- Ge₄Se₃S [P-1, #2], Ca_Ge defect, at the 2i position of the ordered alloy, a site surrounded by 1 S and 2 Se atoms at 2.53 Å on average: DD-RSH-CAM dNN(Ca–S) at q = 0 2.82 Å, off-centre displacement of the Ca atom at charge 0 0.47 Å